Task: estimate the HSE result for Ga2InN5Sc2 (Immm).
Answer: mean nearest-neighbour (NN) distance of gallium for a coordination number of 6 2.199 Å